Calculated properties

At the MACE-MPA-0 (machine-learned potential) level, La3PdNi2 in P4/mmm shows an arithmetic mean of the Voigt and Reuss shear moduli of 9.07 GPa, an E_Hill of 25.86 GPa, an elastic stiffness coefficient c11 of 86.52 GPa, an elastic stiffness coefficient c12 of 41.06 GPa, an elastic stiffness coefficient c13 of 44.53 GPa and an elastic stiffness coefficient c33 of 91.43 GPa.
According to PET-OMat-S (machine-learned potential), NbV3CN3 in P3m1 has an arithmetic mean of the Voigt and Reuss shear moduli of 196.0 GPa, an E_Hill of 485.4 GPa, an elastic stiffness coefficient c11 of 537.6 GPa, an elastic stiffness coefficient c12 of 138.8 GPa, an elastic stiffness coefficient c13 of 193.9 GPa and an elastic stiffness coefficient c33 of 683.5 GPa.
According to r²SCAN, Na2GaI3 in C2/m (C2/m order) has a heat of formation of -1.20 eV atom⁻¹.
According to LDA, AlSbSiS in P3m1 (on the lattice of AlAsSiS) has a density of states within about 0.2 eV of the Fermi energy of 0.170 states/eV per atom and a Fermi velocity averaged over the Fermi surface of 5.639 10⁵ m/s.
According to GW (G0W0@HSE06), Cu2SnS2Te in Imm2 has a computed energy band gap of 0.55 eV.
At the r²SCAN level, Rh3GaC in Pm-3m shows a mean atomic volume of 12.9 A^3/atom.
At the GGA-PBEsol level, Sc3Mn2IrSnGe2 in Amm2 (+4.5% uniaxial strain along [010], other dimensions held) shows an average nearest-neighbour interatomic distance of 2.653 Å, a minimum first-shell distance around Ir of 2.593 Å and a longest Ir bond length in the first coordination shell of 2.821 Å.
At the MACE-MPA-0 (machine-learned potential) level, Hf2TaRu in P4/mmm shows an elastic stiffness coefficient c44 of 53.75 GPa, a Poisson's ratio ν_H in the Hill approximation of 0.358, an aggregate compressional wave velocity V_P of 4.140 km/s, a transverse sound velocity v_t of the polycrystalline aggregate of 1.945 km/s and a Debye temperature derived from elastic moduli of 246.1 K.
According to GW (G0W0@r2SCAN), KAlSe2 in I-42d (at 2 GPa) has a computed minimum direct energy gap of 4.537 eV.
At the GGA-PBEsol level, MnFe4Al3 in P4/mmm (+1% uniaxial strain along [001]) (remark: doubtful: the run may have ended in a false, metastable or unconverged electronic or spin state) shows a magnetic moment per atom of 0.24 μ_B/atom.
According to PET-OMat-S (machine-learned potential), ordered Sr2.5Ca0.5Li2 in P4/mmm (remark: without LO-TO splitting) has a highest Γ-point phonon frequency of 222 cm⁻¹.
At the HSE level, rutile ruthenium(IV) oxide (+1% biaxial strain in the (110) plane) shows a density of states within about 0.2 eV of the Fermi energy of 0.181 states/eV per atom.
According to PET-OMat-S+D3(BJ) (machine-learned potential), C4H8N2O2Se in P-1 (at 3 GPa) has a mean atomic volume of 8.3 A^3/atom.
According to r²SCAN, L12 Cu3Ag in Pm-3m has a bulk modulus of 144 GPa.
At the r2SCAN+SOC level, Au2InPd7Sn2 in Cm (at 20 GPa) shows a density of states within about 0.4 eV of the Fermi energy of 0.355 states/eV per atom.
According to evGW0@r2SCAN, CsInCdCl6 in P312 has a computed energy band gap of 6.74 eV.
According to HSE, SrCdGeSe4 in Ama2 has a computed minimum direct energy gap of 2.447 eV. In the lab, it shows a band gap of 1.9 eV (orthorhombic).
At the OFR2 level, Ga2AlNAs2 in P-3m1 shows a mean atomic volume of 15.3 A^3/atom.
At the GGA-PBEsol level, La2SiO2 in I4/mmm shows a lowest optical phonon frequency at Γ (imaginary shown as negative) of 119.5 cm⁻¹.
At the r²SCAN level, Nb2MoReS8 in P3m1 (remark: doubtful: it includes the strain energy of another functional's geometry) shows a heat of formation of -0.95 eV atom⁻¹.
According to GGA-PBEsol, CoAu3In3Sn in Pmm2 (spins alternating (001) planes) has a mean atomic volume of 19.4 A^3/atom.
At the PET-OMat-S (machine-learned potential) level, LuMnRh2 in Pmmm shows a heat of formation of -0.59 eV atom⁻¹.
According to LDA, Ni2AgSn6 in C2/m has a density of states within about 0.2 eV of the Fermi energy of 0.452 states/eV per atom.
At the OFR2 level, KNaSr2Cl6 in R3 (-1.6% biaxial strain in the (10-10) plane) (remark: doubtful) shows a harmonic mean of the directional hole effective masses of 1.732 m_0.